Calculations on Hf4InAlC2 (space group P-6m2) with r2SCAN yield a plasma frequency ω_p of 4.19 eV, an rms Fermi velocity ⟨v_F²⟩^(1/2) of 6.74 ×10⁵ m/s, a product of resistivity and mean free path of 19.3 ×10⁻¹⁶ Ω m², a minimum plasma frequency of 2.06 eV, a highest plasma frequency ω_p in any direction of 4.92 eV and a ρ × λ (best axis) of 14.5 ×10⁻¹⁶ Ω m².
Calculations on NaLiV2O6 (space group C2/c) with r2SCAN yield an electronic band gap at the r2SCAN level without SOC of 3.52 eV.
With r2SCAN+rVV10, we obtain for FrRbH2 (space group P4/mmm) an atomic volume of 30 Å³ per atom.
Calculations on NaUO3 (space group Pnma) with r2SCAN+U yield a c-axis electron effective mass of 2.9 mₑ, an electron effective mass along a of 3.0 mₑ and an electron effective mass m_e* along the b direction of 3.2 mₑ.
Calculations on C7H6CuIN4 (space group C2) with r2SCAN+rVV10 shifted to the HSE06 gap yield an E_onset (direct absorption, α = 1/μm) of 2.97 eV, a calculated absorption threshold measured from the band-gap energy of 0.11 eV, an E_onset (direct absorption, α = 10/μm) of 3.04 eV, an α at 589 nm (direct transitions only) of 0.00 per μm and a limiting efficiency of a 0.5-micrometre-thick solar cell based on the direct absorption spectrum of 4.7 %.
Calculations on Fe2Al4Si5O18 (space group Cccm) with r2SCAN+U yield a DOS effective mass m_d* of the conduction band of 6.9 mₑ, an effective density of states in the conduction band at room temperature of 4.5e+20 per cm³, an energy separation to the next conduction band of the same spin of 0.00 eV, a density-of-states mass m_d* for holes of 30 mₑ, an effective density of states for holes at room temperature of 4e+21 per cm³ and a VB1–VB2 splitting in the spin channel of the VBM of 0.00 eV.
With r2SCAN, we obtain for Rb3LiPu2O6 (space group C2/m) a DOS effective mass m_d* of the conduction band of 13 mₑ, an effective density of states in the conduction band at room temperature of 1.1e+21 per cm³, an energy separation to the next conduction band of the same spin of 0.07 eV, an absolute energy difference between the majority- and minority-spin conduction band edges of 1.15 eV, a hole mass of 2.5 mₑ and a density-of-states mass m_d* for holes of 2.4 mₑ.
Calculations on C5H4CuO4 (space group P4_12_12) with r2SCAN+rVV10 yield a ΔE_f of -0.5 eV atom⁻¹.
Calculations on Mn2P2S7 (space group C2) with r2SCAN shifted to the HSE06 gap yield a 589 nm refractive index along an indicatrix axis inclined at 37° to a of 2.39, a refractive index at 589 nm for light polarized along b of 2.40 and a n(589 nm) at 20° from c of 2.45.
With r2SCAN+rVV10, we obtain for AgV4S8 (space group Pm) a mean Bader atomic volume of silver of 21.7 Å3, a mean Bader atomic volume of vanadium of 8.9 Å3 and a mean Bader atomic volume of sulfur of 21.7 Å3.
Calculations on CuNiMnTe3 (space group P2_1/m) with r2SCAN+rVV10 yield a calculated band-gap energy of 0.0 eV.
Calculations on pyrargyrite (Ag3SbS3) (space group R3c) with r2SCAN yield a mean Bader atomic volume of silver of 21.2 Å3, a mean Bader atomic volume of antimony of 24.6 Å3 and a mean Bader atomic volume of sulfur of 23.9 Å3.
Calculations on Cs2MgVCl6 (space group P-3m1) with r2SCAN+U+rVV10 yield a m_h (∥ ab) of 26 mₑ.
With r2SCAN+rVV10, we obtain for C17H19N (space group P-1) an average electron effective mass of 2.50 mₑ.
Calculations on monoclinic Sr2CdWO6 with r2SCAN shifted to the HSE06 gap yield an E_onset (direct absorption, α = 1/μm) of 4.81 eV, a calculated absorption threshold measured from the band-gap energy of 0.12 eV, an E_onset (direct absorption, α = 10/μm) of 4.94 eV, an α at 589 nm (direct transitions only) of 0.00 per μm and a limiting efficiency of a 0.5-micrometre-thick solar cell based on the direct absorption spectrum of 0.0 %.
With r2SCAN, we obtain for Ba5Ag6 (space group Cmmm) an energy width ΔE of the hyperbolic window of 0.00 eV and a mean ε2 over 800–2500 nm (interband only, no Drude term) of 25.
With r2SCAN, we obtain for Sr2IrSn8 (space group P4/mmm) a mean Bader atomic volume of strontium of 18.5 Å3, a mean Bader atomic volume of iridium of 24.5 Å3 and a mean Bader atomic volume of tin of 28.5 Å3.
Calculations on HfNb5Mo4 (space group P4/mmm) with r2SCAN yield a shear modulus of 54.6 GPa, an E-modulus of 150 GPa, a Poisson ratio (ν) of 0.37, a density of 9.84 g/cm3, a bulk modulus of 193 GPa and a universal anisotropy index A^U of 1.3.
With r2SCAN, we obtain for Pd8Pt2Ga (space group C2/m) a mean Bader atomic volume of palladium of 14.8 Å3, a mean Bader atomic volume of platinum of 16.6 Å3 and a mean Bader atomic volume of gallium of 11.6 Å3.
With r2SCAN, we obtain for Ta15Ru (space group Pm-3m) an average partial charge on tantalum by Bader partitioning of 0.09 e and an average partial charge on ruthenium by Bader partitioning of -1.39 e.
Calculations on RaMnS3 (space group P63/mmc) with r2SCAN yield a ΔE_f of -1.5 eV atom⁻¹.
With r2SCAN, we obtain for Y2IrGeSi (space group C2/m) a zz component of the Ge electric-field-gradient tensor in its principal axis system of 9.30 ×10²¹ V/m², an EFG asymmetry (Ge) of 0.96, a magnitude of C_Q(Ge) of 44.1 MHz, a Ge NQR frequency ν_NQR (highest line) of 6.77 MHz, a zz component of the Si electric-field-gradient tensor in its principal axis system of 2.73 ×10²¹ V/m² and an EFG asymmetry (Si) of 0.89.
With r2SCAN, we obtain for ScMg4Pt15 (space group P4/mmm) a mean Bader atomic volume of scandium of 9.0 Å3, a mean Bader atomic volume of magnesium of 4.9 Å3 and a mean Bader atomic volume of platinum of 18.4 Å3.
With r2SCAN, we obtain for Rh6IrPt (space group P4/mmm) a C11 of 461 GPa, a C12 of 211 GPa, a C13 of 209 GPa, a C33 of 457 GPa, a C44 of 191 GPa and a C66 of 203 GPa.